DFT results

C20H36NiS8 (P-1) by r²SCAN+rVV10 => conduction-band effective mass 8.40 mₑ
CsU2O4F5 (Cmcm) by r²SCAN => conduction-band effective mass 17.00 mₑ
La4N2S3 (Pnnm) by r²SCAN => conduction-band effective mass 1.00 mₑ
Li2HoBiS4 (P2/m) by r²SCAN => conduction-band effective mass 0.44 mₑ